ordered K<sub>0.5</sub>Li<sub>0.5</sub>BeF<sub>3</sub> (C2/c, monoclinic) by r²SCAN+rVV10 → magnetization M 0.00 μB per atom
C16 Zr<sub>2</sub>Rh by DFT-r2SCAN → calculated density 7.95 g/cc, E<sub>compound</sub> − E<sub>competing</sub> phases 7 meV/atom, atomisation energy per atom 6.19 eV atom⁻¹, DOS at the Fermi level 1.35 per eV per atom
Ac<sub>4</sub>BiSb<sub>3</sub>O<sub>4</sub> (Pm, monoclinic) by r²SCAN+rVV10 → enthalpy of formation -2.45 eV atom⁻¹
TlAgSe (Pnma, orthorhombic) by DFT-r2SCAN (remark: without LO-TO splitting) → highest Γ-point phonon frequency 155 cm-1